Simulation summary

* W2Bi3SbO12 in #1, mobile electrons: HSE06+SOC Seebeck coefficient α for a doping density of 1e+18/cm³ at room temperature -528 μV/K, Seebeck coefficient α for a doping density of 1e+19/cm³ at room temperature -331 μV/K, Seebeck coefficient α for a doping density of 1e+20/cm³ at room temperature -147 μV/K, Seebeck coefficient α for a doping density of 1e+21/cm³ at room temperature -35 μV/K